DFT results

one F atom replacing one O atom in amorphous In-Ga-Zn oxide (In:Ga:Zn atomic ratio 1:1:2), site-averaged, E_F at the CBM, relative to ½F2 and ½O2 / DD-PBE0 (remark: a learned potential made the glass; not checked against measurements) / formation energy (charge +1): -0.28 eV